Simulation summary

Crystal, System, Theory, Remark, "log10(P in mol/m/s/Pa) for the given cell, dilute-gas regime, 25 °C", "log10(P in mol/m/s/Pa) for the given cell, dilute-gas regime, 200 °C", "log10(P in mol/m/s/Pa) for the given cell, dilute-gas regime, 400 °C", "log10(P in mol/m/s/Pa) for the given cell, dilute-gas regime, 900 °C"
amorphous SiO2, "one Ne atom, at one cell's bottleneck, in a ring of 6 Si and 6 O atoms, centred 2.3 Å from the nearest atom of the undisturbed glass, closest contact Ne to O 2.51 Å", transition-state theory on r²SCAN+rVV10, not checked against measurements; a learned potential made the glass; uncertain by an order of magnitude or more, -18.3, -16.7, -15.8, -14.9